Computed values

Task: estimate the MEAM (force field) result for the (110) tetragonal Fe5CoNi4 surface (P4/mmm) (5.2 Å film).
Answer: surface energy σ 2.11 J/m2

Task: estimate the r2SCANh result for a Na atom occupying a Ca lattice site in orthorhombic calcium chloride (Pbcn) (1 in 8).
Answer: net magnetic moment of the simulation cell (spin only) 1 μB

Task: estimate the DFT-LDA result for cubic MnPtCuAl (F-43m).
Answer: density of states N(E) averaged over approximately EF ± 0.2 eV 0.511 states/eV per atom, mean magnitude of the group velocity on the Fermi surface 4.878 10⁵ m/s, spin polarization around the Fermi energy -25.12 % and highest spin magnetic moment among all atomic sites 3.233 μB

Task: estimate the HSE03 result for 9R-BaRuO3 (R-3m).
Answer: density of states N(E) averaged over approximately EF ± 0.4 eV 0.434 states/eV per atom

Task: estimate the r2SCAN meta-GGA result for a neutral Zr vacancy (site 3 of 3) in tetragonal Zr3Nb3C2N4 (P4mm) (48-atom cell).
Answer: density of states N(E) averaged over approximately EF ± 0.4 eV 0.308 states/eV per atom

Task: estimate the DFT (PBEsol) result for neutral interstitial H in tetragonal Mg3Pd12Ag (P4/mmm) (32-atom cell).
Answer: density of states N(E) averaged over approximately EF ± 0.4 eV 0.836 states/eV per atom

Q: What does PET-OMAD-S+D3(BJ) (machine-learned potential) give for the (11-20) hexagonal SrAgP surface (P6_3/mmc) (4.4 Å film)?
A: The surface energy σ is 1.31 J/m2.

Q: What does HSE06 hybrid DFT give for the (110) tetragonal RuRh2NiAl4 surface (P4mm) (10.5 Å film)?
A: The work function φ is 4.80 eV.